First-principles data

Crystal & Symmetry & Theory & Calculated G₀W₀ quasiparticle gap (excitonic effects neglected) [eV] \\
\hline
Sc2In4O9 & P-3c1 & G0W0@r2SCAN, before the exciton & 4.36 \\